First-principles data

compound; space group; theory; remark; enthalpy of mixing ΔH_mix from the P2 end members LaAlTa2O8 and LaAlNb2O8 [meV atom⁻¹]
LaAlTaNbO8; P2; PBEsol; doubtful: the cell and its end members may not have kept one structure; -1.396